Calculated properties

Compound  Theory  Remark  Schottky barrier Φ$_p$ [eV]
crystalline NbZrN2 on amorphous Al2O3 with 2 O/nm² between them  r2SCAN with HSE06 band edges  a learned potential made the glass; doubtful  3.849
InIr on amorphous HfO2  r2SCAN with HSE06 band edges  a learned potential made the glass; doubtful  3.874